{"compound": "alpha-quartz SiO2", "space_group": "P3_221", "system": "Sn(Si)–O(i), charge +1, spin 1/2, about C1 symmetry, nucleus: O with 1 O at 1.32 Å and 1 Sn at 2.20 Å, part of the defect and with the most spin", "method": "PBEsol on HSE06 geometries", "¹⁷O isotropic hyperfine coupling constant [MHz]": -20.7, "uniaxial hyperfine constant b of the oxygen-17 nucleus (A∥ = a + 2b) [MHz]": -89.7, "e²qQ/h for ¹⁷O [MHz]": 13.6, "net spin within the atom's Voronoi cell [electrons]": 0.528}
{"compound": "monoclinic InGaZnO4", "space_group": "P2/m", "system": "Ag(Ga), Ga and Zn ordered in rows, charge +1, spin 1/2, about Cs symmetry, nucleus: O with 1 Ag at 1.97 Å and 3 In at 2.23 to 2.37 Å, 3.09 Å from the atom with the most spin", "method": "hybrid DFT (HSE06)", "¹⁷O isotropic hyperfine coupling constant [MHz]": -3.37, "uniaxial hyperfine constant b of the oxygen-17 nucleus (A∥ = a + 2b) [MHz]": -5.28, "e²qQ/h for ¹⁷O [MHz]": -8.04, "quadrupole asymmetry parameter": 0.02, "net spin within the atom's Voronoi cell [electrons]": 0.003, "p-orbital spin population in the atom's PAW sphere [electrons]": 0.005}